Computed values

Li2MgZnN2 in R3m by PET-MAD-S 1.6+D3(BJ) (machine-learned potential) -> formation enthalpy -0.69 eV atom⁻¹
NbTiC2 in Pmmn by DFT (r2SCAN) -> volume 10.7 Å^3/atom
BiGaWO6 in P312 by optB86b-vdW -> calculated minimum vertical band gap 1.597 eV
Sr2IrPtN2 in No. 47 by r2SCAN+SOC -> volume 18.7 Å^3/atom